Calculated properties

## PtCl₂(CO) + CH₄ → PtH(CH₃)Cl₂(CO) (gas phase, oxidative addition)
transition-state theory with Eckart tunneling on PW6B95-D3(BJ)//ωB97X-D3(BJ) results
remark: the same calculation in ωB97M-V missed its lab check on rates; may be far slower at low pressure
log10 of the rate constant in cm³ molecule⁻¹ s⁻¹ (100 °C, high-pressure limit): -21.2
log10 of the rate constant in cm³ molecule⁻¹ s⁻¹ (200 °C, high-pressure limit): -19.4
log10 of the rate constant in cm³ molecule⁻¹ s⁻¹ (300 °C, high-pressure limit): -18.1
log10 of the rate constant in cm³ molecule⁻¹ s⁻¹ (400 °C, high-pressure limit): -17.2

## gas-phase reaction Al(CH3)3 + SiH3OH → Al(OSiH3)(CH3)2 + CH4, second reactant: a molecular model of a lone silanol, in its smallest model; surface modeled: silica
transition-state theory with Eckart tunneling on r2SCAN-D4//ωB97X-D3(BJ) results
remark: not checked against measurements; overstated, as the saddle lies below the reactants
log10 of the rate constant in cm³ molecule⁻¹ s⁻¹ (100 °C, high-pressure limit): -9.6
log10 of the rate constant in cm³ molecule⁻¹ s⁻¹ (200 °C, high-pressure limit): -10.3
log10 of the rate constant in cm³ molecule⁻¹ s⁻¹ (300 °C, high-pressure limit): -10.9
log10 of the rate constant in cm³ molecule⁻¹ s⁻¹ (400 °C, high-pressure limit): -11.4

## the gas-phase silylation CuCl + SiHCl3 → Cu(SiCl3) + HCl
transition-state theory with Eckart tunneling on CCSD(T)//ωB97X-D3(BJ) results
remark: not checked against measurements; its basis overbinds saddles with such heavy atoms, so the barrier is probably too low
log10 of the rate constant in cm³ molecule⁻¹ s⁻¹ (100 °C, high-pressure limit): -24.8
log10 of the rate constant in cm³ molecule⁻¹ s⁻¹ (200 °C, high-pressure limit): -22.3
log10 of the rate constant in cm³ molecule⁻¹ s⁻¹ (300 °C, high-pressure limit): -20.6
log10 of the rate constant in cm³ molecule⁻¹ s⁻¹ (400 °C, high-pressure limit): -19.4

## gas-phase ligand substitution of TiBr₄ with SiH₃N(CH₃)₂, giving Ti(N(CH₃)₂)Br₃ and releasing SiH₃Br
transition-state theory with Eckart tunneling on PW6B95-D3(BJ)//ωB97X-D3(BJ) results
remark: not checked against measurements
log10 of the rate constant in cm³ molecule⁻¹ s⁻¹ (100 °C, high-pressure limit): -21.2
log10 of the rate constant in cm³ molecule⁻¹ s⁻¹ (200 °C, high-pressure limit): -20.0
log10 of the rate constant in cm³ molecule⁻¹ s⁻¹ (300 °C, high-pressure limit): -19.2
log10 of the rate constant in cm³ molecule⁻¹ s⁻¹ (400 °C, high-pressure limit): -18.6

## gas-phase reaction MoO2Br2 + Si(OCH3)(OSiH3)3 → MoO2(OSi(OSiH3)3)Br + CH3Br, second reactant: a molecular model of a methoxy group; surface modeled: silica
transition-state theory with Eckart tunneling on r2SCAN-D4//ωB97X-D3(BJ) results
remark: not checked against measurements
log10 of the rate constant in cm³ molecule⁻¹ s⁻¹ (100 °C, high-pressure limit): -42.6
log10 of the rate constant in cm³ molecule⁻¹ s⁻¹ (200 °C, high-pressure limit): -37.2
log10 of the rate constant in cm³ molecule⁻¹ s⁻¹ (300 °C, high-pressure limit): -33.7
log10 of the rate constant in cm³ molecule⁻¹ s⁻¹ (400 °C, high-pressure limit): -31.1

## metathesis reaction SiCl(CH₃)₃ + AlCl₃ → SiCl₂(CH₃)₂ + Al(CH₃)Cl₂ in the gas phase
transition-state theory with Eckart tunneling on r2SCAN-D4//ωB97X-D3(BJ) results
remark: not checked against measurements
log10 of the rate constant in cm³ molecule⁻¹ s⁻¹ (100 °C, high-pressure limit): -32.8
log10 of the rate constant in cm³ molecule⁻¹ s⁻¹ (200 °C, high-pressure limit): -29.1
log10 of the rate constant in cm³ molecule⁻¹ s⁻¹ (300 °C, high-pressure limit): -26.7
log10 of the rate constant in cm³ molecule⁻¹ s⁻¹ (400 °C, high-pressure limit): -24.9

## the gas-phase protolysis MoOCl4 + H2O2 → MoO(OOH)Cl3 + HCl
transition-state theory with Eckart tunneling on r2SCAN-D4//ωB97X-D3(BJ) results
remark: the same calculation in ωB97M-V missed its lab check on rates
log10 of the rate constant in cm³ molecule⁻¹ s⁻¹ (100 °C, high-pressure limit): -15.3
log10 of the rate constant in cm³ molecule⁻¹ s⁻¹ (200 °C, high-pressure limit): -15.0
log10 of the rate constant in cm³ molecule⁻¹ s⁻¹ (300 °C, high-pressure limit): -14.8
log10 of the rate constant in cm³ molecule⁻¹ s⁻¹ (400 °C, high-pressure limit): -14.7

## the gas-phase ligand exchange Cu(acac)2 + SiH2Cl2 → Cu(acac)Cl + SiH2ClOC(CH3)(CHC(CH3)(O)), acac: acetylacetonate
transition-state theory with Eckart tunneling on PBE0-D3(BJ)//ωB97X-D3(BJ) results
remark: not checked against measurements
log10 of the rate constant in cm³ molecule⁻¹ s⁻¹ (100 °C, high-pressure limit): -23.6
log10 of the rate constant in cm³ molecule⁻¹ s⁻¹ (200 °C, high-pressure limit): -22.0
log10 of the rate constant in cm³ molecule⁻¹ s⁻¹ (300 °C, high-pressure limit): -20.9
log10 of the rate constant in cm³ molecule⁻¹ s⁻¹ (400 °C, high-pressure limit): -20.2

## gas-phase reaction CoCp2 + SiH(NH2)3 → CoHCp + Si(NH2)3(cyclo[CHCHCHCHCH]), second reactant: a molecular model of a hydride on nitride; surface modeled: silicon nitride
transition-state theory with Eckart tunneling on r2SCAN-D4//ωB97X-D3(BJ) results
remark: not checked against measurements; another of the model's groups binds in the highest saddle, which may lie too low; needs a change of spin, so may be far slower
log10 of the rate constant in cm³ molecule⁻¹ s⁻¹ (100 °C, quartet path, high-pressure limit): -34.1
log10 of the rate constant in cm³ molecule⁻¹ s⁻¹ (200 °C, quartet path, high-pressure limit): -30.2
log10 of the rate constant in cm³ molecule⁻¹ s⁻¹ (300 °C, quartet path, high-pressure limit): -27.6
log10 of the rate constant in cm³ molecule⁻¹ s⁻¹ (400 °C, quartet path, high-pressure limit): -25.8

## SiHCl₂ + CH₄ abstraction channel of the gas-phase SiH₂Cl₂ + CH₃ reaction
transition-state theory with Eckart tunneling on CCSD(T)//ωB97X-D3(BJ) results
remark: this method's rates of abstraction were about tenfold off measurements
log10 of the rate constant in cm³ molecule⁻¹ s⁻¹ (100 °C, high-pressure limit): -16.7
log10 of the rate constant in cm³ molecule⁻¹ s⁻¹ (200 °C, high-pressure limit): -15.8
log10 of the rate constant in cm³ molecule⁻¹ s⁻¹ (300 °C, high-pressure limit): -15.2
log10 of the rate constant in cm³ molecule⁻¹ s⁻¹ (400 °C, high-pressure limit): -14.7

## the gas-phase protolysis GaF3 + HCl → GaClF2 + HF
transition-state theory with Eckart tunneling on PW6B95-D3(BJ)//ωB97X-D3(BJ) results
remark: the same calculation in ωB97M-V missed its lab check on rates; overstated, as the saddle lies below the reactants
log10 of the rate constant in cm³ molecule⁻¹ s⁻¹ (100 °C, high-pressure limit): -9.5
log10 of the rate constant in cm³ molecule⁻¹ s⁻¹ (200 °C, high-pressure limit): -9.8
log10 of the rate constant in cm³ molecule⁻¹ s⁻¹ (300 °C, high-pressure limit): -10.2
log10 of the rate constant in cm³ molecule⁻¹ s⁻¹ (400 °C, high-pressure limit): -10.5

## RuCl₂(CO)₃ + SiH₄ → Ru(SiH₃)Cl(CO)₃ + HCl (silylation, gas phase)
transition-state theory with Eckart tunneling on ωB97M-V//ωB97X-D3(BJ) results
remark: not checked against measurements
log10 of the rate constant in cm³ molecule⁻¹ s⁻¹ (100 °C, high-pressure limit): -13.8
log10 of the rate constant in cm³ molecule⁻¹ s⁻¹ (200 °C, high-pressure limit): -13.7
log10 of the rate constant in cm³ molecule⁻¹ s⁻¹ (300 °C, high-pressure limit): -13.6
log10 of the rate constant in cm³ molecule⁻¹ s⁻¹ (400 °C, high-pressure limit): -13.4

## the gas-phase reaction Si(OCH3)3(CH2CH2CH3) + SiH(OSiH3)3 → Si(OCH3)2(CH2CH2CH3)(Si(OSiH3)3) + CH3OH, second reactant: a molecular model of a hydride; surface modeled: silica
transition-state theory with Eckart tunneling on PW6B95-D3(BJ)//ωB97X-D3(BJ) results
remark: not checked against measurements
log10 of the rate constant in cm³ molecule⁻¹ s⁻¹ (100 °C, high-pressure limit): -50.7
log10 of the rate constant in cm³ molecule⁻¹ s⁻¹ (200 °C, high-pressure limit): -43.5
log10 of the rate constant in cm³ molecule⁻¹ s⁻¹ (300 °C, high-pressure limit): -38.8
log10 of the rate constant in cm³ molecule⁻¹ s⁻¹ (400 °C, high-pressure limit): -35.4

## gas-phase abstraction Mo((CH3)3CN)2(N(CH3)2)2 + H → Mo(CH3C(CH2)(CH3)N)((CH3)3CN)(N(CH3)2)2 + H2
transition-state theory with Eckart tunneling on PW6B95-D3(BJ)//ωB97X-D3(BJ) results
remark: not checked against measurements
log10 of the rate constant in cm³ molecule⁻¹ s⁻¹ (100 °C, high-pressure limit): -14.8
log10 of the rate constant in cm³ molecule⁻¹ s⁻¹ (200 °C, high-pressure limit): -13.9
log10 of the rate constant in cm³ molecule⁻¹ s⁻¹ (300 °C, high-pressure limit): -13.3
log10 of the rate constant in cm³ molecule⁻¹ s⁻¹ (400 °C, high-pressure limit): -12.8

## gas-phase reaction Hf(CH3O)3Cp + cyclo[NHSiH2NHSiH2] → Hf(NHSiH2NHSiH2(cyclo[CHCHCHCHCH]))(CH3O)3, second reactant: a molecular model of a silazane ring of two Si; surface modeled: silicon nitride
transition-state theory with Eckart tunneling on PW6B95-D3(BJ)//ωB97X-D3(BJ) results
remark: not checked against measurements; another of the model's groups binds in the highest saddle, which may lie too low; a structure keeps a stray imaginary mode
log10 of the rate constant in cm³ molecule⁻¹ s⁻¹ (100 °C, high-pressure limit): -24.4
log10 of the rate constant in cm³ molecule⁻¹ s⁻¹ (200 °C, high-pressure limit): -22.7
log10 of the rate constant in cm³ molecule⁻¹ s⁻¹ (300 °C, high-pressure limit): -21.6
log10 of the rate constant in cm³ molecule⁻¹ s⁻¹ (400 °C, high-pressure limit): -20.7

## metathesis reaction TiCl₄ + Al(C₂H₅)₃ → Ti(C₂H₅)Cl₃ + Al(C₂H₅)₂Cl in the gas phase
transition-state theory with Eckart tunneling on PBE0-D3(BJ)//ωB97X-D3(BJ) results
remark: not checked against measurements; overstated, as the saddle lies below the reactants
log10 of the rate constant in cm³ molecule⁻¹ s⁻¹ (100 °C, high-pressure limit): -12.8
log10 of the rate constant in cm³ molecule⁻¹ s⁻¹ (200 °C, high-pressure limit): -13.4
log10 of the rate constant in cm³ molecule⁻¹ s⁻¹ (300 °C, high-pressure limit): -13.7
log10 of the rate constant in cm³ molecule⁻¹ s⁻¹ (400 °C, high-pressure limit): -13.9

## the gas-phase abstraction Ru(C2H5)Cp(CO)2 + NH2 → Ru(CH3CH)Cp(CO)2 + NH3
transition-state theory with Eckart tunneling on PW6B95-D3(BJ)//ωB97X-D3(BJ) results
remark: not checked against measurements
log10 of the rate constant in cm³ molecule⁻¹ s⁻¹ (100 °C, high-pressure limit): -13.7
log10 of the rate constant in cm³ molecule⁻¹ s⁻¹ (200 °C, high-pressure limit): -13.6
log10 of the rate constant in cm³ molecule⁻¹ s⁻¹ (300 °C, high-pressure limit): -13.5
log10 of the rate constant in cm³ molecule⁻¹ s⁻¹ (400 °C, high-pressure limit): -13.4

## gas-phase reaction Mo(MeCp)(CO)(NO) + Si(NH2)4 → MoH(NHSi(NH2)3)(MeCp)(CO)(NO), second reactant: a molecular model of an amino group; surface modeled: silicon nitride
transition-state theory with Eckart tunneling on PBE0-D3(BJ)//ωB97X-D3(BJ) results
remark: not checked against measurements; the pair may be trapped as a complex
log10 of the rate constant in cm³ molecule⁻¹ s⁻¹ (100 °C, high-pressure limit): -12.9
log10 of the rate constant in cm³ molecule⁻¹ s⁻¹ (200 °C, high-pressure limit): -13.4
log10 of the rate constant in cm³ molecule⁻¹ s⁻¹ (300 °C, high-pressure limit): -13.7
log10 of the rate constant in cm³ molecule⁻¹ s⁻¹ (400 °C, high-pressure limit): -13.9

## the gas-phase oxidative addition Rh(acac)(cod) + Si2H6 → Rh(SiH3)2(acac)(cod), acac: acetylacetonate, cod: 1,5-cyclooctadiene
transition-state theory with Eckart tunneling on PW6B95-D3(BJ)//ωB97X-D3(BJ) results
remark: the same calculation in ωB97M-V missed its lab check on rates; may be far slower at low pressure
log10 of the rate constant in cm³ molecule⁻¹ s⁻¹ (100 °C, high-pressure limit): -20.9
log10 of the rate constant in cm³ molecule⁻¹ s⁻¹ (200 °C, high-pressure limit): -19.7
log10 of the rate constant in cm³ molecule⁻¹ s⁻¹ (300 °C, high-pressure limit): -18.9
log10 of the rate constant in cm³ molecule⁻¹ s⁻¹ (400 °C, high-pressure limit): -18.3

## gas-phase ligand exchange Pt(MeCp)(CH3)3 + AlH(CH3)2 → PtH(MeCp)(CH3)2 + Al(CH3)3
transition-state theory with Eckart tunneling on PW6B95-D3(BJ)//ωB97X-D3(BJ) results
remark: not checked against measurements
log10 of the rate constant in cm³ molecule⁻¹ s⁻¹ (100 °C, high-pressure limit): -20.4
log10 of the rate constant in cm³ molecule⁻¹ s⁻¹ (200 °C, high-pressure limit): -19.5
log10 of the rate constant in cm³ molecule⁻¹ s⁻¹ (300 °C, high-pressure limit): -18.9
log10 of the rate constant in cm³ molecule⁻¹ s⁻¹ (400 °C, high-pressure limit): -18.4

## gas-phase reaction TiBr₄ + N₂H₄ → Ti(NH₂NH)Br₃ + HBr
transition-state theory with Eckart tunneling on PBE0-D3(BJ)//ωB97X-D3(BJ) results
remark: the same calculation in ωB97M-V missed its lab check on rates; one step's saddle wasn't found in DFT
log10 of the rate constant in cm³ molecule⁻¹ s⁻¹ (100 °C, high-pressure limit): -11.2
log10 of the rate constant in cm³ molecule⁻¹ s⁻¹ (200 °C, high-pressure limit): -11.7
log10 of the rate constant in cm³ molecule⁻¹ s⁻¹ (300 °C, high-pressure limit): -12.1
log10 of the rate constant in cm³ molecule⁻¹ s⁻¹ (400 °C, high-pressure limit): -12.3

## O-atom transfer WOCl₄(g) + CO(g) → WCl₄(g) + CO₂(g)
transition-state theory with Eckart tunneling on PW6B95-D3(BJ)//ωB97X-D3(BJ) results
remark: the same calculation in ωB97M-V missed its lab check on rates; part of the path wasn't followed, so the barrier may be higher; needs a change of spin, so may be far slower; a far lower saddle may exist; strong spin-orbit coupling is left out
log10 of the rate constant in cm³ molecule⁻¹ s⁻¹ (100 °C, singlet path, high-pressure limit): -34.7
log10 of the rate constant in cm³ molecule⁻¹ s⁻¹ (200 °C, singlet path, high-pressure limit): -30.2
log10 of the rate constant in cm³ molecule⁻¹ s⁻¹ (300 °C, singlet path, high-pressure limit): -27.3
log10 of the rate constant in cm³ molecule⁻¹ s⁻¹ (400 °C, singlet path, high-pressure limit): -25.2

## gas-phase reaction Si(CH3)3(OCH3) + SiH(OSiH3)3 → SiH(CH3)3 + Si(OCH3)(OSiH3)3, second reactant: a molecular model of a hydride; surface modeled: silica
transition-state theory with Eckart tunneling on r2SCAN-D4//ωB97X-D3(BJ) results
remark: not checked against measurements
log10 of the rate constant in cm³ molecule⁻¹ s⁻¹ (100 °C, high-pressure limit): -31.1
log10 of the rate constant in cm³ molecule⁻¹ s⁻¹ (200 °C, high-pressure limit): -28.1
log10 of the rate constant in cm³ molecule⁻¹ s⁻¹ (300 °C, high-pressure limit): -26.1
log10 of the rate constant in cm³ molecule⁻¹ s⁻¹ (400 °C, high-pressure limit): -24.6

## gas-phase oxidative addition of CH₃OH to Ru(tmm)(CO)₂ to give RuH(CH₃O)(tmm)(CO)₂, tmm: trimethylenemethane
transition-state theory with Eckart tunneling on r2SCAN-D4//ωB97X-D3(BJ) results
remark: the same calculation in ωB97M-V missed its lab check on rates; may be far slower at low pressure
log10 of the rate constant in cm³ molecule⁻¹ s⁻¹ (100 °C, high-pressure limit): -24.3
log10 of the rate constant in cm³ molecule⁻¹ s⁻¹ (200 °C, high-pressure limit): -22.3
log10 of the rate constant in cm³ molecule⁻¹ s⁻¹ (300 °C, high-pressure limit): -20.9
log10 of the rate constant in cm³ molecule⁻¹ s⁻¹ (400 °C, high-pressure limit): -19.9

## gas-phase reaction MoO2Br2 + HOSiH2OSiH2OH → MoO2(OSiH2OSiH2OH)Br + HBr, second reactant: a molecular model of a pair of neighbouring silanols; surface modeled: silica
transition-state theory with Eckart tunneling on PBE0-D3(BJ)//ωB97X-D3(BJ) results
remark: not checked against measurements; a proton relay through the neighboring OH wasn't searched, and can be far lower; another of the model's groups binds in the highest saddle, which may lie too low
log10 of the rate constant in cm³ molecule⁻¹ s⁻¹ (100 °C, high-pressure limit): -17.6
log10 of the rate constant in cm³ molecule⁻¹ s⁻¹ (200 °C, high-pressure limit): -17.4
log10 of the rate constant in cm³ molecule⁻¹ s⁻¹ (300 °C, high-pressure limit): -17.3
log10 of the rate constant in cm³ molecule⁻¹ s⁻¹ (400 °C, high-pressure limit): -17.1

## the gas-phase silylation SiHCl3 + Si2H6 → SiH3SiCl3 + SiH4
transition-state theory with Eckart tunneling on CCSD(T)//ωB97X-D3(BJ) results
remark: not checked against measurements
log10 of the rate constant in cm³ molecule⁻¹ s⁻¹ (100 °C, high-pressure limit): -53.1
log10 of the rate constant in cm³ molecule⁻¹ s⁻¹ (200 °C, high-pressure limit): -45.0
log10 of the rate constant in cm³ molecule⁻¹ s⁻¹ (300 °C, high-pressure limit): -39.7
log10 of the rate constant in cm³ molecule⁻¹ s⁻¹ (400 °C, high-pressure limit): -35.9

## the gas-phase oxidative addition Ir(acac)(CO)2 + HI → IrH(acac)I(CO)2, acac: acetylacetonate
transition-state theory with Eckart tunneling on PW6B95-D3(BJ)//ωB97X-D3(BJ) results
remark: the same calculation in ωB97M-V missed its lab check on rates; may be far slower at low pressure
log10 of the rate constant in cm³ molecule⁻¹ s⁻¹ (100 °C, high-pressure limit): -17.7
log10 of the rate constant in cm³ molecule⁻¹ s⁻¹ (200 °C, high-pressure limit): -16.8
log10 of the rate constant in cm³ molecule⁻¹ s⁻¹ (300 °C, high-pressure limit): -16.3
log10 of the rate constant in cm³ molecule⁻¹ s⁻¹ (400 °C, high-pressure limit): -15.8

## oxidative addition (OA) of gaseous H₂O to gaseous Ir(acac)(CO) giving gaseous IrH(acac)(OH)(CO), acac: acetylacetonate
transition-state theory with Eckart tunneling on ωB97M-V//ωB97X-D3(BJ) results
remark: this method missed its lab check on rates; overstated, as the saddle lies below the reactants; may be far slower at low pressure
log10 of the rate constant in cm³ molecule⁻¹ s⁻¹ (100 °C, high-pressure limit): -9.3
log10 of the rate constant in cm³ molecule⁻¹ s⁻¹ (200 °C, high-pressure limit): -9.5
log10 of the rate constant in cm³ molecule⁻¹ s⁻¹ (300 °C, high-pressure limit): -10.0
log10 of the rate constant in cm³ molecule⁻¹ s⁻¹ (400 °C, high-pressure limit): -10.4

## the gas-phase reaction MoCl5 + Si(OOH)(OSiH3)3 → Mo(OOSi(OSiH3)3)Cl4 + HCl, second reactant: a molecular model of a hydroperoxide; surface modeled: silica
transition-state theory with Eckart tunneling on PW6B95-D3(BJ)//ωB97X-D3(BJ) results
remark: not checked against measurements; another of the model's groups binds in the highest saddle, which may lie too low
log10 of the rate constant in cm³ molecule⁻¹ s⁻¹ (100 °C, high-pressure limit): -18.1
log10 of the rate constant in cm³ molecule⁻¹ s⁻¹ (200 °C, high-pressure limit): -17.9
log10 of the rate constant in cm³ molecule⁻¹ s⁻¹ (300 °C, high-pressure limit): -17.8
log10 of the rate constant in cm³ molecule⁻¹ s⁻¹ (400 °C, high-pressure limit): -17.7

## oxidative addition reaction [Rh(acac)] + CH₃OH → [RhH(CH₃O)(acac)] in the gas phase, acac: acetylacetonate
transition-state theory with Eckart tunneling on PW6B95-D3(BJ)//ωB97X-D3(BJ) results
remark: the same calculation in ωB97M-V missed its lab check on rates; a ground state's spin is unsure; needs a change of spin, so may be far slower; may be far slower at low pressure
log10 of the rate constant in cm³ molecule⁻¹ s⁻¹ (100 °C, singlet path, high-pressure limit): -13.7
log10 of the rate constant in cm³ molecule⁻¹ s⁻¹ (200 °C, singlet path, high-pressure limit): -14.0
log10 of the rate constant in cm³ molecule⁻¹ s⁻¹ (300 °C, singlet path, high-pressure limit): -14.3
log10 of the rate constant in cm³ molecule⁻¹ s⁻¹ (400 °C, singlet path, high-pressure limit): -14.4

## gas-phase ligand substitution of MoCl₅ with SiH₃N(CH₃)₂, giving Mo(N(CH₃)₂)Cl₄ and releasing SiH₃Cl
transition-state theory with Eckart tunneling on r2SCAN-D4//ωB97X-D3(BJ) results
remark: not checked against measurements; overstated, as the saddle lies below the reactants
log10 of the rate constant in cm³ molecule⁻¹ s⁻¹ (100 °C, high-pressure limit): -18.7
log10 of the rate constant in cm³ molecule⁻¹ s⁻¹ (200 °C, high-pressure limit): -18.3
log10 of the rate constant in cm³ molecule⁻¹ s⁻¹ (300 °C, high-pressure limit): -18.0
log10 of the rate constant in cm³ molecule⁻¹ s⁻¹ (400 °C, high-pressure limit): -17.8

## metathesis reaction SiCl₄ + AlH₃ → SiHCl₃ + AlH₂Cl in the gas phase
transition-state theory with Eckart tunneling on ωB97M-V//ωB97X-D3(BJ) results
remark: not checked against measurements
log10 of the rate constant in cm³ molecule⁻¹ s⁻¹ (100 °C, high-pressure limit): -15.0
log10 of the rate constant in cm³ molecule⁻¹ s⁻¹ (200 °C, high-pressure limit): -14.6
log10 of the rate constant in cm³ molecule⁻¹ s⁻¹ (300 °C, high-pressure limit): -14.4
log10 of the rate constant in cm³ molecule⁻¹ s⁻¹ (400 °C, high-pressure limit): -14.2